First-principles data

r2SCAN ΔSCF gives an O atom (neighbours Ga at 2.00 Å (which has 5 O), In at 2.11 Å (4 O), Zn at 2.14 Å (4 O), In at 2.26 Å (5 O); 2.76 Å from the defect) at an O vacancy (charge +2; the missing O was bonded to 2 In, 1 Ga and 1 Zn; nearest metals Ga at 2.0 Å, Zn at 2.0 Å, In at 2.2 Å, In at 2.7 Å and In at 2.8 Å) in a-InGaZnO4 (low density, 5.53 g/cc) (remark: not checked against measurements; a learned potential made the glass; without the cell's charged background, about 0.2 eV higher per unit of positive charge) a core-level O 1s binding-energy shift (relative to its element's mean in the defect-free film) of 0.38 eV.